Computed values

Calculations on a free-standing 2D crystal of NbHfSeSTe₂ (in-plane uniaxial ε = +4.8%, ⊥ shortest lattice translation) with DFT-PBEsol yield an in-plane transverse strain of -1.289 %.

With r2SCAN+rVV10, we obtain for Sc2AlN3 (Immm) (+3% biaxial strain in the (001) plane, other dimensions held) a reciprocal of the direction-averaged inverse hole effective mass of 0.445 m_e, a strain energy of 30.85 meV atom⁻¹ and an avg. in-plane stress (+ = tension) of 15.03 GPa.

Calculations on the ruthenium nickel silicide RuNiSi₄ (No. 123) with MACE-MPA-0 (machine-learned potential) (remark: doubtful: it relaxed to a cell whose proportions differ from the given one's by over 8%) yield a ΔE_f of -0.37 eV atom⁻¹.

Calculations on Co₃Ti₃Ge₂Si (No. 189) (+0.5% biaxial strain parallel to (0001)) with DFT-PBEsol yield a net magnetization of 0.06 μ_B/atom.

With BLYP, we obtain for Mg₆SSe₅ (No. 146) an electron band mass of 0.21 m_e.

With DFT-r2SCAN, we obtain for the palladium indium germanide Pd₂InGe (No. 31) a density ρ of 9.447 g/cm³, a mean nearest-neighbour distance of 2.584 Å, a cell parameter a of 3.473 Å, a b-axis length of 6.385 Å, a c lattice constant of 6.347 Å and an average Ge-site bond length (6 nearest neighbors) of 2.550 Å.

With DFT (LDA), we obtain for the rubidium sodium lead chloride RbNaPb₂Cl₆ (No. 123) (under 3 GPa) a cell parameter a of 5.315 Å, a c lattice constant of 10.72 Å, a density ρ of 4.033 g/cm³, a mean nearest-neighbour distance of 2.867 Å, a minimum distance from Cl to its nearest neighbors of 2.645 Å and a distance from Cl to its farthest first-shell neighbor of 2.716 Å.

Calculations on VMo₂WTeO₇ (No. 8) with PBE+D3(BJ) yield a V/N of 13.2 Å^3/atom.

Calculations on Y₃ScMg₄ intermetallic (No. 229) with DFT-PBE yield a density ρ of 3.204 g/cm³, a mean nearest-neighbour distance of 3.253 Å, a cell parameter a of 7.512 Å and an average Mg-site bond length (8 nearest neighbors) of 3.253 Å.

In experiments on Ni3Fe (Pm-3m), the ordered moment is 2.97 μB (Cu3Au type (L1_2), for Fe, 298 K, neutron diffraction and magnetization). With AM05, we obtain for L12 Ni₃Fe a DOS near E_F (about ±0.2 eV) of 0.716 states/eV per atom, a Fermi velocity averaged over the Fermi surface of 3.089 10⁵ m/s, a spin polarisation of the electronic states near the Fermi level of -56.56 % and a largest on-site spin moment of 2.849 μ_B.

Calculations on the zirconium cobalt bismuth antimonide Zr₂Co₂BiSb (No. 160) with DFT-PBE (remark: doubtful) yield a reciprocal of the direction-averaged inverse hole effective mass of 0.912 m_e.

Calculations on Ba2CdTeS6 (I4/m) with DFT-PBEsol yield a V/N of 25.7 Å^3/atom.